Simulation summary

Compound & Case & Theory & Remark & Final-state (FS) bond length of the new Si–Ge bond [Å] & Bond length of the new Si–Si linkage in the product [Å] \\
\hline
adsorbate-free Si$_{0.5}$Ge$_{0.5}$(100) with p(2×2) dimer buckling & reaction Si3H8 → Si2H5* + SiH3*, 1.22 nm² cell & r²SCAN+rVV10 & one random arrangement of the alloy & 2.38 & 2.34 \\